Formula, Space group, Case, Functional, Remark, Result
CsAsH4, C2, -, DFT-HSE06, -, "computed direct gap Eg,dir 3.375 eV; direction-averaged hole mass mh (harmonic mean) 0.733 mₑ"
ordered AlP0.4As0.2Sb0.4, R3m, R3m order with 43% unlike pairs, DFT-HSE06, -, a 4.089 Å; lattice parameter c 50.31 Å; calculated density 3.523 g/cm^3; mean nearest-neighbour distance 2.452 Å
Cu4Ag2Al9, C2/m, -, DFT-PBEsol, -, average volume per atom 14.7 Å³ per atom
C6H2B2Cl2O4, P-1, -, r2SCAN+D3(BJ), -, formation enthalpy -0.86 eV atom⁻¹
MoMnAs, P-43m, +0.75% uniaxial strain along [110], r2SCAN+SOC, -, N(E) within ~0.4 eV of EF 0.400 states/eV per atom
CI3F, Pnma, at 1.5 GPa, HSE06+D3(BJ), doubtful, electron effective mass 1.57 mₑ
Ca2IrO4, I4/mmm, -, DFT-PBEsol, -, C33 309.3 GPa; C44 55.98 GPa; Poisson's ratio (Voigt–Reuss–Hill average) 0.349; polycrystalline longitudinal sound velocity 6.096 km/s; S-wave velocity of the polycrystalline material 2.935 km/s; Debye temperature ΘD from the average sound velocity 422.8 K
HgTl2PbBr4, C2/m, -1.5% biaxial strain in the (100) plane, rev-vdW-DF2, -, direction-averaged hole mass mh (harmonic mean) 0.495 mₑ
Zr2Ta2Ge3, C2/m, -, PET-OMAD-S (machine-learned potential), -, shear modulus (VRH average) 55.09 GPa; Hill Young's modulus EH 146.5 GPa; Poisson's ratio (Voigt–Reuss–Hill average) 0.330; polycrystalline longitudinal sound velocity 4.626 km/s; S-wave velocity of the polycrystalline material 2.333 km/s; Debye temperature ΘD from the average sound velocity 297.9 K
MnPt3Ni4, P4/mmm, -, DFT (LDA), not the ground state; doubtful: the cell isn't fully relaxed, N(E) within ~0.2 eV of EF 1.521 states/eV per atom; spin polarization ratio near the Fermi energy -13.84 %; shear modulus (VRH average) 97.92 GPa; Hill Young's modulus EH 239.2 GPa; C11 255.4 GPa; C12 20.09 GPa
CdCrRh2, P4/mmm, -, PET-OMat-S (machine-learned potential), -, formation enthalpy -0.09 eV atom⁻¹
Li2TiCl6, P-31m, -, rev-vdW-DF2, -, average volume per atom 21.0 Å³ per atom
V2MoGe2, P4/mbm, "+2% biaxial strain in the (110) plane, other dimensions held", DFT-HSE06, -, computed energy band gap 0.00 eV
TaCo6Ti5, Cmmm, -, vdW-DF, doubtful: it includes the strain energy of another functional's geometry, formation enthalpy -0.34 eV atom⁻¹
Cd6S2Se3Te, Cm, -1.6% biaxial strain in the (001) plane, MACE-MPA-0 (machine-learned potential), -, average volume per atom 29.5 Å³ per atom
Rh2NiAl4, R-3m, -1.5% biaxial strain in the (0001) plane, SevenNet-l3i5 (machine-learned potential), -, strain energy 4.246 meV per atom; ⟨σ∥⟩ (tension positive) -3.172 GPa
ordered CrS1.5Se0.5, P3m1, +1% biaxial strain in the (0001) plane, PBEsol+DMFT, -, long-time d-shell moment in the paramagnet (maximum over sites) 0.136 Bohr magnetons; instantaneous d-shell moment (maximum over sites) 1.965 Bohr magnetons
UPd2Ga2, I4/mmm, -, DFT-PBEsol, -, N(E) within ~0.4 eV of EF 1.631 states/eV per atom; maximum atom-resolved spin moment 2.361 Bohr magnetons
ordered KLiSe0.5Te0.5, P4mm, -, WC, doubtful: it includes the strain energy of another functional's geometry, formation enthalpy -1.14 eV atom⁻¹
Ti3Fe4Sn, P4/mmm, -, DFT-PBEsol, -, average volume per atom 12.9 Å³ per atom
Pb2AgCuS2F2, P-4m2, -, rSCAN, -, direction-averaged hole mass mh (harmonic mean) 0.941 mₑ
Cs2LiCoF6, P-3m1, -, DFT-HSE06, "doubtful: the run may have ended in a false, metastable or unconverged electronic or spin state", magnetic moment per atom 0.00 μB per atom
NiAg2Cu3Sn6, P3m1, -, PET-OMat-S (machine-learned potential), without LO-TO splitting, ω_max(Γ) 225 cm^-1
Ag5SbTe4, C2/m, -, DFT-r2SCAN, -, average volume per atom 26.3 Å³ per atom